DFT results

| Compound | Space group | Case | Method | Energy in PBEsol above the lower structure in its try's report [meV per atom] |
|---|---|---|---|---|
| Ba2Pd2Sn | C2/c | compare: structure | PBEsol against the same structure | 27 |
| Na3OPS3 | R3m | compare: structure | PBEsol against the same structure | 17 |